Calculated properties

Calculations on Sr2LuFeO6 (Fm-3m) (-2% biaxial strain in the (001) plane) with MACE-MPA-0 (machine-learned potential) (remark: not the ground state) yield a volume of 13 Å³/atom.